Simulation summary

1. 4H-SiC, complex formed by vanadium on the Si site and a C monovacancy, C(h) and Si(h) sites, M = 1 μB (q = 0) and 0 μB (q = -1): HISS (remark: the spin is unsure) configuration coordinate displacement ΔQ for the 0/-1 transition 1.65 amu^½ Å, largest atomic displacement between the 0 and -1 charge states 0.14 Å
2. alpha-quartz SiO2, complex formed by B on the Si site and Ge on the Si site (B_{Si}–Ge_{Si}), total magnetization (μB): 1 for q = -2, 0 for q = -3, metastable minimum for q = -3: r²SCAN (remark: one charge is never the lowest (negative U); the pair isn't bound at some charges; an unsure charge correction) configuration coordinate displacement ΔQ for the -2/-3 transition 4.68 amu^½ Å, largest atomic displacement between the -2 and -3 charge states 0.72 Å
3. monoclinic Ga2O3, complex formed by Hf on the Ga site and an O monovacancy (Hf_{Ga}–V_{O}), Ga site: 6-fold O coordination, mean distance 2.00 Å, O site: 3-fold Ga coordination, mean distance 1.87 Å, net moment 1 μB (q = +2) and 0 μB (q = +1), metastable geometry for q = +2: r²SCAN (remark: one charge is never the lowest (negative U); the pair isn't bound at some charges) configuration coordinate displacement ΔQ for the +2/+1 transition 3.75 amu^½ Å, largest atomic displacement between the +2 and +1 charge states 0.26 Å
4. wurtzite GaN in P63mc, Mn on Ga's site next to S on N's site, net spin 4 μB at charge +1 and 5 μB at charge 0, in a metastable form at charge +1: r²SCAN configuration coordinate displacement ΔQ for the +1/0 transition 1.51 amu^½ Å, largest atomic displacement between the +1 and 0 charge states 0.16 Å
5. diamond cubic Si in Fd-3m, Al on Si's site next to interstitial Si, net spin 1 μB at charge +2 and 0 μB at charge +1: DD-r2SCAN (remark: it has rearranged away from the named sites) configuration coordinate displacement ΔQ for the +2/+1 transition 0.27 amu^½ Å, largest atomic displacement between the +2 and +1 charge states 0.01 Å
6. AlN (aluminum nitride), Al antisite on the N site (Al_{N}), total magnetization (μB): 1 for q = +3, 0 for q = +2, metastable minimum for q = +2: HISS (remark: one charge is never the lowest (negative U)) configuration coordinate displacement ΔQ for the +3/+2 transition 1.75 amu^½ Å, largest atomic displacement between the +3 and +2 charge states 0.17 Å
7. monoclinic ZrO2 in P21/c, Au on the Zr site (Au_{Zr}), total magnetic moment 0 μB for q = -1 and 1 μB for q = -2: HSE06 configuration coordinate displacement ΔQ for the -1/-2 transition 2.26 amu^½ Å, largest atomic displacement between the -1 and -2 charge states 0.17 Å
8. α-Al2O3 in R-3c, Te on the O site (Te_{O}), total magnetic moment 0 μB for q = +2 and 1 μB for q = +1: HISS configuration coordinate displacement ΔQ for the +2/+1 transition 2.76 amu^½ Å, largest atomic displacement between the +2 and +1 charge states 0.25 Å
9. monoclinic HfO2 in P21/c, complex formed by S on the O site and an interstitial H atom (S_{O}–H_{i}), on O bonded to 3 Hf at 2.08 Å on average, magnetization 1 μB per cell at charge +2 and 0 μB per cell at charge +1: r²SCAN (remark: it has rearranged away from the named sites; one charge is never the lowest (negative U)) configuration coordinate displacement ΔQ for the +2/+1 transition 2.72 amu^½ Å, largest atomic displacement between the +2 and +1 charge states 0.25 Å
10. zinc-blende GaAs in F-43m, Pd on Ga's site, net spin 3 μB at charge 0 and 2 μB at charge -1: HISS (remark: the spin is unsure) configuration coordinate displacement ΔQ for the 0/-1 transition 3.01 amu^½ Å, largest atomic displacement between the 0 and -1 charge states 0.12 Å
11. bixbyite In2O3 in Ia-3, complex formed by an In monovacancy and an interstitial F atom (V_{In}–F_{i}), on In bonded to 6 O at 2.19 Å on average, magnetization 1 μB per cell at charge -1 and 0 μB per cell at charge -2: HSE06 (remark: one charge is never the lowest (negative U); the same atoms are lower as another defect; it has rearranged away from the named sites) configuration coordinate displacement ΔQ for the -1/-2 transition 13.51 amu^½ Å, largest atomic displacement between the -1 and -2 charge states 2.15 Å